Simulation summary

Formula  Space group  System  Method  Remark  ²⁷Al principal hyperfine constant Aii (smallest in magnitude) [MHz]  Intermediate-magnitude principal component of A(²⁷Al) [MHz]  ²⁷Al principal hyperfine constant Aii (largest in magnitude) [MHz]
wurtzite AlN  P63mc  Be on Al's site, charge 0, spin 1/2, about C3v symmetry, nucleus: Al with 4 N at 1.89 to 1.91 Å, 4.97 Å from the atom with the most spin, mean of 3 alike  HSE06 hybrid DFT  the isotropic part lacks core polarization  0.90  1.02  3.17